First-principles data

PBEsol run on SrNi2V2O8 (R-3), F on the O site (4-fold site), substitution level 1/32 (remark: doubtful) finished: net spin moment of the cell = 0.138 μB, largest spin moment on one atom = 1.329 μB
r2SCAN run on rhombohedral BiFeO3, Be on the Bi site, substitution level 1/8 finished: net spin moment of the cell = 1 μB, largest spin moment on one atom = 3.732 μB
r2SCAN+D4 run on Al6C3N2 (R-3m), Te on the N site, substitution level 1/8 (remark: doubtful) finished: net spin moment of the cell = 0.125 μB, largest spin moment on one atom = 0.004 μB
LDA run on CdZnSe2 (C2), Bi substituting for Se (next to 1 Cd and 3 Zn), 1 in 18 (remark: doubtful: the moment doesn't fit the electron count, so bands are partly filled on this k-mesh) finished: net spin moment of the cell = 0.625 μB, largest spin moment on one atom = 0.303 μB
mBEEF run on SrWO4 (C2/c), Al substituting for W, 1 in 4 finished: net spin moment of the cell = 3 μB, largest spin moment on one atom = 0.608 μB
r2SCAN+D3(BJ) run on AgNCO (Cmcm), Ti on the Ag site, 8.33% Ti-doped (remark: doubtful: the moment doesn't fit the electron count, so bands are partly filled on this k-mesh) finished: net spin moment of the cell = 1.589 μB, largest spin moment on one atom = 1.190 μB
r2SCAN run on LiNbO3-type ZnTiO3, vanadium on the Ti site, substitution level 1/8 finished: net spin moment of the cell = 1 μB, largest spin moment on one atom = 0.851 μB
PBEsol run on Ba3Hf2O7 (I4/mmm), V substituting for Hf, 1 in 4 (remark: doubtful) finished: net spin moment of the cell = 0.999 μB